Q: What does N12 give for orthorhombic TiGeTe4 (#18) (remark: doubtful: the cell and its end members may not have kept one structure)?
A: The mixing enthalpy with respect to Pbcn GeTe2 and Pbcn TiTe2 is 17.82 meV per atom.